First-principles data

Q: What does r2SCAN meta-GGA give for a Zn atom (bonded to 4 O; to 5 O without the defect; 3.92 Å from the defect) at interstitial H (charge -1; as a hydroxyl; nearest metals Ga at 2.3 Å, Zn at 2.5 Å, Zn at 2.6 Å, In at 3.0 Å and Zn at 3.1 Å) in InGaZnO4 (amorphous, quench rate = 3 K/ps) (remark: such values missed their lab check; a learned potential made the glass; it may ionize in a larger cell; metals trap two of the electrons, and in HSE06 such forms are almost never as stable as charge +1)?
A: The quadrupole coupling C_Q of ⁶⁷Zn is -25.9 MHz and the field-gradient asymmetry η is 0.56.